Q: What does GAM give for rhombohedral Ga5PAs3Sb(11-20) (#160) (8.1 Å thick) (remark: doubtful: it includes the strain energy of another functional's geometry)?
A: The surface energy γ is 0.39 J/m^2.

Task: estimate the PBEsol+SOC result for tetragonal Ba2UMnS4O2 (#139).
Answer: net magnetization 0.49 μ_B/atom

Q: What does r2SCAN give for rhombohedral LaYSeS(11-20) (#160) (8.0 Å thick)?
A: The N(E) within ~0.2 eV of EF is 0.613 states/eV per atom.

Q: What does HSEsol+SOC give for monoclinic AgBi2S3F(010) (#11) (9.8 Å thick)?
A: The calculated direct gap Eg,dir is 1.558 eV.